DFT results

We ran PBEsol on r2SCAN+rVV10 geometries on an m-HfO2 (100) slab in vacuum (P21/c, 6 cation layers) (with 1 × (2 N in place of 3 O) per side per cell, in-plane cell area 27 Å²) (remark: not checked against measurements) and found that its size of the vacuum-level shift from one face to the other is 0.00 eV.
When a free-standing (211) film of 5 cation layers cut from antipolar orthorhombic (Pbca) Hf0.5Zr0.5O2 (indexed on a 10.0 × 5.2 × 5.1 Å cell, Hf and Zr in alternate planes, with 4 × (O replaced by NH) on each face per 90 Å² cell) is calculated with LDA on r2SCAN+rVV10 geometries (remark: not checked against measurements; sensitive to the arrangement of H), the size of the vacuum-level shift from one face to the other is 0.04 eV.